Calculated properties

- amorphous W₆₄B₂₀N₁₆ with one W atom replaced by Ge, mean over sites: DFT (r2SCAN) (remark: a learned potential made the glass) Bader charge of Ge -0.04 e, Bader volume of Ge 13.7 Å³, magnetic moment of Ge 0 μB, distance from Ge to its nearest atom 2.29 Å
- diamond-cubic germanium, interstitial fluorine next to a substitutional bismuth dopant (Fᵢ–Bi_Ge), at the measured lattice, charge 0: DFT (r2SCAN) Bader charge of Ge (mean over 3 atoms 6.2 Å from the defect's centre) -0.02 e
- α-quartz germania, oxygen vacancy next to oxygen-site fluorine (V_O–F_O), charge +1: DFT (r2SCAN) Bader charge of Ge (one atom 1.2 Å from the defect's centre) 1.76 e, Bader charge of O (one atom 1.8 Å from the defect's centre) -1.23 e, Bader charge of O (one atom 2.1 Å from the defect's centre) -1.25 e, Bader charge of Ge (one atom 2.7 Å from the defect's centre) 2.01 e, Bader charge of O (one atom 3.1 Å from the defect's centre) -1.25 e, Bader charge of O (one atom 3.2 Å from the defect's centre) -1.28 e